Simulation summary

Task: estimate the DD-PBE0 on HSE06 geometries result for substitutional Cd (Cd_Si) in Si (charge 0, spin 1, about C3v symmetry, nucleus: Si with 4 Si at 2.36 Å, 3.73 Å from the atom with the most spin, mean of 6 alike) (remark: the ground state is unsure; the isotropic part lacks core polarization).
Answer: isotropic hyperfine constant a(²⁹Si) -7.44 MHz and anisotropic ²⁹Si hyperfine constant b (A∥ = a + 2b) -2.37 MHz